Computed values

Crystal, Symmetry, System, Functional, Result
LaCeBr6, P-6, +3% uniaxial strain along [0001], MACE-MPA-0 (machine-learned potential), energy difference ΔE with respect to the unstrained lattice 2.222 meV per atom; σ_uniaxial (tensile > 0) 0.759 GPa
WMoS2Se2, Pm, "+4.5% uniaxial strain along [100], other dimensions held", PBE+D3(BJ), energy difference ΔE with respect to the unstrained lattice 22.99 meV per atom; σ_uniaxial (tensile > 0) 8.423 GPa
Pb3ZrTi2O9, Pmm2, "+1.6% biaxial strain in the (001) plane, other dimensions held", PBE, energy difference ΔE with respect to the unstrained lattice 5.383 meV per atom; mean in-plane stress σ∥ (positive = tensile) 3.709 GPa
Ti2HfMoC4, C2/m, "+2.4% uniaxial strain along [010], other dimensions held", PET-OMAD-S (machine-learned potential), energy difference ΔE with respect to the unstrained lattice 8.133 meV per atom; σ_uniaxial (tensile > 0) 10.31 GPa
AlB2N3, Cm, -1% uniaxial strain along [001], PBE, energy difference ΔE with respect to the unstrained lattice 0.538 meV per atom; σ_uniaxial (tensile > 0) -1.848 GPa
SrTl, Pm-3m, +2.4% biaxial strain in the (001) plane, MACE-MPA-0 (machine-learned potential), energy difference ΔE with respect to the unstrained lattice 6.178 meV per atom; mean in-plane stress σ∥ (positive = tensile) 1.169 GPa
rhombohedral NaNbO3, R3c, "+2.4% biaxial strain in the (0001) plane, other dimensions held", PBEsol, energy difference ΔE with respect to the unstrained lattice 10.33 meV per atom; mean in-plane stress σ∥ (positive = tensile) 5.765 GPa
8H-ZnS, P63mc, -1.5% biaxial strain in the (10-10) plane, Stillinger-Weber (force field), energy difference ΔE with respect to the unstrained lattice 3.055 meV per atom; mean in-plane stress σ∥ (positive = tensile) -1.783 GPa